Calculated properties

* NiPd3Ca2As4 (No. 115), neutral point defect Ni_i, 30-atom cell: DFT (r2SCAN) near-Fermi-level density of states (DOS, window half-width ≈ 0.4 eV) 0.462 states/eV per atom
* AlZn4Ca2Ge3 (No. 115), point defect Ga_Ge (5-fold site), 1 in 12: DFT (r2SCAN) near-Fermi-level density of states (DOS, window half-width ≈ 0.4 eV) 0.189 states/eV per atom
* Ta2ZrC3 (No. 71), neutral point defect B_i, 30-atom cell: DFT-LDA near-Fermi-level density of states (DOS, window half-width ≈ 0.4 eV) 0.265 states/eV per atom
* Ga7AuLa2 (No. 115), point defect Cu_Au, 1 in 4: HISS near-Fermi-level density of states (DOS, window half-width ≈ 0.4 eV) 0.207 states/eV per atom
* PbCuK2N6O12 (No. 69), neutral point defect V_K, 44-atom cell: DFT (r2SCAN) near-Fermi-level density of states (DOS, window half-width ≈ 0.4 eV) 0.111 states/eV per atom, DOS spin polarization near EF -79.61 %, total spin magnetic moment of the cell 3 μB, maximum local spin moment 0.634 μB
* In6Co (No. 123), point defect Mg_In (site 2 of 3), 1 in 24: r2SCAN+SOC near-Fermi-level density of states (DOS, window half-width ≈ 0.4 eV) 0.565 states/eV per atom
* Mo7RuN8 (P3m1), C substituting for N (site 4 of 4), 1 in 16: hybrid DFT (HSE06) near-Fermi-level density of states (DOS, window half-width ≈ 0.4 eV) 0.288 states/eV per atom
* RhZnCuO4 (No. 74), point defect Cd_Zn, 1 in 4: DFT (PBEsol) near-Fermi-level density of states (DOS, window half-width ≈ 0.4 eV) 0.605 states/eV per atom
* Ir3Ca2Si (No. 166), neutral point defect H_i, 24-atom cell: optB86b-vdW near-Fermi-level density of states (DOS, window half-width ≈ 0.4 eV) 0.599 states/eV per atom
* IrZrHf2N (No. 63): DFT (PBEsol) near-Fermi-level density of states (DOS, window half-width ≈ 0.4 eV) 0.536 states/eV per atom
* Ga2Mo3TiC2 (No. 156), point defect W_Mo (site 2 of 3), 1 in 12: HISS near-Fermi-level density of states (DOS, window half-width ≈ 0.4 eV) 0.319 states/eV per atom
* Ta2Pt (I4/mcm), Nb substituting for Ta, 1 in 16: DFT (r2SCAN) near-Fermi-level density of states (DOS, window half-width ≈ 0.4 eV) 0.694 states/eV per atom
* BiMg2O4 (No. 141), neutral point defect C_i, 28-atom cell: r2SCAN+SOC near-Fermi-level density of states (DOS, window half-width ≈ 0.4 eV) 0.000 states/eV per atom
* Sc3PtGa2Al3 (P-62m), neutral Sc-on-Al antisite, 27-atom cell: hybrid DFT (HSE06) (remark: doubtful: the average over energy may be far from the value at the Fermi level itself, and can even change the other way) near-Fermi-level density of states (DOS, window half-width ≈ 0.4 eV) 0.223 states/eV per atom
* Al3NiPt2 (No. 115), point defect Ga_Al (site 1 of 3), 1 in 12: DFT (r2SCAN) near-Fermi-level density of states (DOS, window half-width ≈ 0.4 eV) 0.474 states/eV per atom
* AlZnYLa (No. 216), point defect Hf_La, 1 in 8: SG4 near-Fermi-level density of states (DOS, window half-width ≈ 0.4 eV) 0.738 states/eV per atom
* 1T-ZrTe2 (P-3m1), Na substituting for Zr, 1 in 9: optB88-vdW near-Fermi-level density of states (DOS, window half-width ≈ 0.4 eV) 0.390 states/eV per atom
* Ru3WGe4 (No. 146): SCAN near-Fermi-level density of states (DOS, window half-width ≈ 0.4 eV) 0.584 states/eV per atom
* Ca5Ge3H (No. 140), neutral point defect V_Ge (9-fold site), 36-atom cell: SOGGA11 near-Fermi-level density of states (DOS, window half-width ≈ 0.4 eV) 0.420 states/eV per atom
* CoNi3Ge2Si2 (Amm2), neutral H interstitial, 32-atom cell: AM05 near-Fermi-level density of states (DOS, window half-width ≈ 0.4 eV) 0.243 states/eV per atom
* Ti2CN (No. 2), point defect O_C (site 1 of 2), 1 in 6: hybrid DFT (HSE06) near-Fermi-level density of states (DOS, window half-width ≈ 0.4 eV) 0.281 states/eV per atom
* BiHf18Si11 (No. 38): HISS near-Fermi-level density of states (DOS, window half-width ≈ 0.4 eV) 0.432 states/eV per atom
* AlFe2B2 (No. 127), point defect Cd_Al, 1 in 6: DFT (PBEsol) near-Fermi-level density of states (DOS, window half-width ≈ 0.4 eV) 0.454 states/eV per atom, DOS spin polarization near EF -10.54 %, total spin magnetic moment of the cell 14.95 μB, maximum local spin moment 1.279 μB
* Sn4AlAg3Ca2 (No. 21), point defect Zn_Sn (site 3 of 3), 1 in 12: hybrid DFT (HSE06) near-Fermi-level density of states (DOS, window half-width ≈ 0.4 eV) 0.213 states/eV per atom